Computed values

Within GGA-PBEsol, the (11-20) surface of ZnInAlO4 (R3m) (6.6 Å film) is found to have an electron affinity of 4.47 eV.

Within HSE, the CdHgTe₂(1 1 0) surface (Pmc2₁) (film 11.9 angstroms in thickness) is found to have an electron affinity of 4.12 eV.